DFT (r2SCAN) gives Na6 O5 Po1 [I4mm] an average electron effective mass of 1.00 m0.
DFT (r2SCAN) gives O6 Sb1 Ta1 Ti1 [P-1] a mean atomic volume of 12 Å3/atom.
DFT (r2SCAN) predicts that Sc6CuAu5 [Cmmm] has a bulk modulus B of 110 GPa.
DFT (r2SCAN) predicts that Fe1 Na6 S4 [P63mc] has a net magnetic moment μ of 0.0 Bohr magnetons per atom.